First-principles data

hexagonal-diamond germanium, (10-10) facet, slab thickness 3.5 Å, H-passivated by DFT-PBEsol => nucleus-to-nucleus film thickness excluding hydrogen atoms 1.071 Å, d_min (non-H atoms only) 2.425 Å
SnGe3 [R3m], (11-20) surface, 8.5 Å film, hydrogen-capped by DFT-PBE => nucleus-to-nucleus film thickness excluding hydrogen atoms 6.495 Å, d_min (non-H atoms only) 2.476 Å
diamond cubic Si [Fd-3m], (001) surface, 5.5 Å film, hydrogen-capped by DFT-PBE => nucleus-to-nucleus film thickness excluding hydrogen atoms 4.048 Å, d_min (non-H atoms only) 2.355 Å
SiGe [P3m1], (11-20) facet, slab thickness 3.9 Å, H-passivated by DFT-PBEsol => nucleus-to-nucleus film thickness excluding hydrogen atoms 1.990 Å, d_min (non-H atoms only) 2.343 Å